First-principles data

Q: What does r²SCAN+U give for Cs2CuAuO2 (No. 136)?
A: The incompressibility is 27 GPa.

Q: What does r²SCAN+rVV10 give for ZnRu2Te5 (No. 44)?
A: The incompressibility is 88 GPa.

Q: What does r²SCAN give for GdLuO3 (Ibca)?
A: The incompressibility is 151 GPa.

Task: estimate the r²SCAN result for NaMg2B6C6 (No. 162).
Answer: incompressibility 110 GPa